C (Fd-3m), Mn on C's site, charge 0, spin 1/2, about D2d symmetry; HSE; net spin magnetization summed over all C sites: -0.08 electrons; net spin magnetization summed over all Mn sites: 1.08 electrons